[rev-vdW-DF2//r²SCAN+rVV10] a-HfO2 (6.7 OH/nm²), reaction O-H* + HfCl4 → O-HfCl3* + HCl at a full inhibitor layer of 1,2-ethanedithiol (bound by ethanedithiol + OH* → C2H5S2* + H2O; 3.3 per nm²), less one molecule per cell,, 1.19 nm² cell (remark: not checked against measurements; an unconfirmed saddle; one patch of a glass that a learned potential made): apparent barrier (transition state vs. separated reactants) = -0.20 eV, reaction barrier from the adsorbed state = 0.87 eV, ΔETS = ETS(with inhibitor) − ETS(without inhibitor), best site on each surface = 1.12 eV
[optB88-vdW//r²SCAN+rVV10] clean Ru(0001), reaction C4H7O2* + H2O → nPrCOOH + OH* at a full inhibitor layer of butanoic acid (bound by nPrCOOH → C4H7O2* + ½ H2; 6.3 per nm²), 1.57 nm² cell (remark: r2SCAN+rVV10 missed its lab check on layers' densities and losses; includes a rearrangement of the surface; the saddle may be that of another motion): reaction barrier from the adsorbed state = 1.12 eV